t-HfO$_2$ (101) slab in vacuum (P42/nmc, 5 cation layers), 4 adsorbed H$_2$O per face per 45 Å² surface unit cell, indices based on a 3.6 × 3.6 × 5.2 Å unit cell | PBEsol on r²SCAN+rVV10 geometries (remark: not checked against measurements; it may have no barrier to the lower form; some molecules are loosely bound and turn easily; sensitive to the arrangement of H; only metastable) | magnitude of the difference between its faces' vacuum levels 0.21 eV
cubic dysprosium sesquioxide (Ia-3), indium substituting for dysprosium, Wyckoff 8a site, 6-fold coordinated by O, mean neighbour distance 2.28 Å | r²SCAN with HSE06 band edges | zero phonon line (hole capture at charge -2) 4.42 eV | relaxation energy (hole capture at charge -2) 1.33 eV | mean phonon energy (hole capture at charge -2) 42 meV | lower bound on the Huang Rhys factor (hole capture at charge -2) 31.8 | classical barrier to nonradiative capture (hole capture at charge -2) 1.79 eV | emission width at 300 K (hole capture at charge -2) 0.68 eV
interstitial carbon near the 4H-SiC(1-100)/SiO$_2$ interface, 0.2 Å into the 4H-SiC from interface 1, bonded to 1 C + 1 O at charge +2, bonded to 1 C + 1 O + 1 Si at charge -4 | DFT-HSE06 (remark: one site in one model; its depth differs with its charge; this method missed its lab check) | isotropic C-13 hyperfine coupling of the atom with the most spin (charge state -1) 349.3 MHz
amorphous Al2O3 with 7.2 F per nm², reaction Ru(tmm)(CO)3 → Ru(tmm)(CO)2* + CO (Ru(tmm)(CO)3 = tricarbonyl(trimethylenemethane)ruthenium), 1.11 nm² cell, gas at 10 Pa | transition-state theory on optB88-vdW//r²SCAN+rVV10 (remark: r2SCAN+rVV10 missed its lab check on sticking probabilities; one patch of a glass that a learned potential made; the slab has a lower form) | log10 of the net rate per site in s⁻¹, ignoring competing reactions (150 °C) -6.3 | log10 of the net rate per site in s⁻¹, ignoring competing reactions (250 °C) -5.2 | log10 of the net rate per site in s⁻¹, ignoring competing reactions (350 °C) -4.4 | log10 of the net rate per site in s⁻¹, ignoring competing reactions (450 °C) -3.9
lone zinc adatom on monolayer MoS$_2$ | r²SCAN+rVV10 (remark: this method missed its lab check on metal adatoms) | adsorption energy from the free atom (negative if bound) -0.192 eV
Mo3Al (Pm-3n) | PBEsol on rescaled r²SCAN geometries (remark: not checked against measurements) | bulk ballistic conductance per area at 300 K (along [10-1]) 0.485 ×10¹⁵ S/m²
SiH$_2$F$_2$* on Si-terminated PtSi(011) (setting with b < a < c) | r²SCAN+rVV10//rev-vdW-DF2 (remark: the same calculation in rev-vdW-DF2 missed its lab check on binding energies) | harmonic free energy of adsorption at 10 Pa (200 °C) 0.81 eV | harmonic free energy of adsorption at 10 Pa (300 °C) 1.02 eV | harmonic free energy of adsorption at 10 Pa (400 °C) 1.23 eV
hexagonal Si (P6$_3$/mmc), Se_Si at the (0001) I3 (T2) stacking fault, q = 0 | r²SCAN (VASP) (remark: not checked against measurements) | segregation energy (on the site nearest the fault plane, negative if bound) 0.108 eV | segregation energy (on the lowest site near the fault, negative if bound) -0.012 eV | change in the fault energy per 1% of sites (estimated for a dilute random solution) 6.3 mJ/m²
gaseous RuCl3(OH)⁻, quartet, anion of: trichloro(hydroxo)ruthenium | ωB97X-D3(BJ) | Hirshfeld charge on the Ru atom 0.40 e | least positive Hirshfeld charge on one Cl atom -0.38 e | most positive Hirshfeld charge on one Cl atom -0.35 e | Hirshfeld charge on the hydroxo ligand -0.29 e | Hirshfeld spin population on the Ru atom 2.43 | lowest Hirshfeld spin population on one Cl atom 0.09
gaseous Rh(C2H4)(CO)⁺, singlet, cation of: carbonyl(ethylene)rhodium | ωB97X-D3(BJ) (remark: a ground state's spin is unsure) | zero-point energy 1.722 eV
AlCp adsorbed on Al/Ir-terminated IrAl(110) | rev-vdW-DF2 | shortest bond from adsorbate Al to surface Ir 2.49 Å | shortest bond from adsorbate Al to surface Al 2.92 Å | longest Al-C bond length within the adsorbate 2.25 Å | longest C-C bond length within the adsorbate 1.43 Å
Co(0001) surface with a full monolayer of hydrogen adsorbed at fcc sites, HfCl4 adsorbed, 0.84 nm² surface unit cell, gas-phase pressure of 10 Pa | transition-state theory on rev-vdW-DF2//r²SCAN+rVV10 (remark: not checked against measurements; another reaction may be faster) | log10 of the equilibrium fractional coverage by the intact molecule, ignoring reactions (250 °C) -9.1